Crystal	Space group	Functional	Bulk modulus [GPa]
CaTiCl6	R-3	SevenNet-l3i5 (machine-learned potential)	13